Calculated properties

Q: What does r²SCAN give for SrCoAl2 (space group Cmcm)?
A: The shear modulus is 39 GPa and the Young's modulus is 94 GPa.

Q: What does HSE06 give for Li₂CaOS (space group P6₃/mmc)?
A: The calculated band gap is 4.93 eV.

Task: estimate the r2SCAN+rVV10 result for Hf₂Si₂TeSe (space group P4mm).
Answer: density 8.50 g/cm³, energy above competing phases 10 meV/atom, cohesive energy 5.66 eV/atom and states at Fermi level 0.13 per eV per atom

Q: What does r2SCAN+D4 give for GeSi₄H₂ (space group P3m1)?
A: The formation energy is 0.04 eV per atom.

Q: What does r²SCAN give for LiCa₁₅In₃₁GeO₆₄ (space group R3m)?
A: The formation energy is -2.22 eV per atom.

Q: What does r²SCAN give for LaRu₂SbN(112) (space group Cmcm)?
A: The work function is 3.73 eV.

Task: estimate the r²SCAN result for MgPtCd (space group F4̄3m).
Answer: density 8.78 g/cm³, cohesive energy 3.31 eV/atom and states at Fermi level 0.295 per eV per atom

Q: What does r²SCAN give for MnIrGa₂(213) (space group I4/mmm)?
A: The surface energy is 1.17 J/m².

Task: estimate the r²SCAN result for CuZn₁₉SnGe₁₉N₄₀ (space group P1) (remark: the magnetic order is undecided).
Answer: largest atomic moment 0.54 μB

Q: What does r2SCAN+U give for Ni₂In₂O₇ (space group Fd3̄m)?
A: The bulk modulus is 228 GPa.

Task: estimate the r2SCAN+rVV10 result for BaSrSi₂N₄ (space group Cmc2₁).
Answer: net magnetic moment 0.00 μB per atom

Q: What does r²SCAN give for RhPt₃Sb₄(013) (space group P2/m)?
A: The surface energy is 0.77 J/m².

Task: estimate the r²SCAN result for Pd₆In₂BH (space group Fm3̄m).
Answer: net magnetic moment 0.00 μB per atom

Q: What does r2SCAN+rVV10 give for PtTe8 (space group R-3)?
A: The volume is 28.9 Å³ per atom.

Task: estimate the HSE06 result for Ca₉Y₂O₁₂ (space group P3̄m1).
Answer: net magnetic moment 0.00 μB per atom

Q: What does r2SCAN+rVV10 give for Cd₉Te₇Se₂ (space group F222)?
A: The formation energy is -0.56 eV per atom.